Calculated properties

DFT (r2SCAN) run on Sc2Co3Ru(10-10) surface in P6_3/mmc (remark: on (10−10), with the saddle 0.77 eV below the gas) finished: energy barrier for dissociating gaseous H2O on the surface (r²SCAN) = 0.00 eV
DFT (r2SCAN) run on BaIr2Si2 in P21/c, (110) surface (remark: on (110), next to Ir) finished: kinetic barrier to dissociation of surface-bound CH4 with the r2SCAN meta-GGA = 0.78 eV, energy barrier for dissociating gaseous CH4 on the surface (r²SCAN) = 0.644 eV, energy of the CH4 dissociation transition state with the r2SCAN functional = 0.64 eV
r2SCAN+D4 run on Ti3Se2S4 in P3m1 finished: theoretical density = 3.88 g/cc, signed distance to the hull of all other phases (positive above) = 2 meV atom⁻¹, density of states at the Fermi energy = 0.11 per eV per atom
r2SCAN+rVV10 run on Sr3Ge2O7 in P2_1/c finished: self-trapping energy for holes = 0.80 eV, separation between the STH level and the top of the valence band = 2.05 eV
DFT (r2SCAN) run on Ti4VN4 in I4/m finished: bulk modulus = 226 GPa
DFT (r2SCAN) run on CaRhSn2 in Cmcm finished: shear modulus = 39 GPa, Young's modulus E = 99 GPa
DFT (PBEsol) run on Sc3P2S in Immm, (105) surface finished: γ_surf = 1.04 J/m2
DFT (PBEsol) run on Ti3GeN2 in P63/mmc finished: mean atomic volume = 11.4 Å³/atom
py-sc-fermi, on r2SCAN's energies with HSE06's band edges run on barium zinc oxide in P3_121 finished: log10 of the dissolved n-type dopant concentration (atoms/cm³) = 18.0
DFT (r2SCAN) run on Ti5CuSb2 in I4/mcm finished: mean atomic volume = 17.4 Å³/atom
DFT (r2SCAN) run on Ti4VSi3 in P-31m, (10-12) surface finished: electron work function = 4.20 eV
r2SCAN+rVV10 run on C2HN7O6 in P21/c finished: separation between the STH level and the top of the valence band = 1.82 eV, self-trapping energy for holes = 0.399 eV
DFT (r2SCAN) run on Sr2NbO4(211) surface in I4/mmm finished: γ_surf = 0.98 J/m2
DFT (PBEsol) run on Ta4W in I4/m finished: mean atomic volume = 17.2 Å³/atom
DFT (r2SCAN) run on La9Co2In3 in P-3m1 finished: formation energy per atom = -0.33 eV per atom
hybrid DFT (HSE06) run on Ga2SeS in P-3m1 finished: calculated band gap = 2.06 eV
DFT (r2SCAN) run on Ti2WSi2 in P4/mbm finished: bulk modulus = 192 GPa
hybrid DFT (HSE06) run on VSb7As24Te48 in Cm finished: calculated band gap = 0.51 eV
DFT (r2SCAN) run on Sc2Rh6P in Fm-3m, C_i defect finished: E_b of one added C atom = -1.39 eV, relaxation volume of one C interstitial = 8.5 Å3, change in total cell magnetisation on addition of one carbon atom = 0.00 μ_B
DFT (r2SCAN) run on Ba3Sn2(201) surface in P4/mbm finished: electron work function = 2.71 eV
DFT (r2SCAN) run on Zr3TiPb2N2 in P3m1 finished: theoretical density = 9.18 g/cc, signed distance to the hull of all other phases (positive above) = 76 meV atom⁻¹, cohesive energy = 5.70 eV per atom, density of states at the Fermi energy = 0.47 per eV per atom
DFT (r2SCAN) run on Zn3(AsO4)(BO3) in Pna2_1 finished: ε_∞ (r2SCAN) = 3.40
DFT (r2SCAN) run on Hf15RuGe16 in Cm finished: theoretical density = 11.33 g/cc, signed distance to the hull of all other phases (positive above) = 73 meV atom⁻¹, cohesive energy = 5.73 eV per atom, density of states at the Fermi energy = 0.36 per eV per atom
LDA against the same mixture relaxed again run on Ti2Ta4Al7 in R-3m, compare: mixture finished: formation energy with respect to competing phases (LDA) = 60 meV atom⁻¹